Calculated properties

According to DFT-r2SCAN, Pd at the Σ19 (331)[1-10] symmetric tilt grain boundary in fcc Cu (substituting on the most open Cu site, one solute atom per 1.11 nm²) (remark: this method missed its lab check) has a segregation energy relative to a substitutional site in bulk Cu (negative = favorable segregation) of -0.10 eV.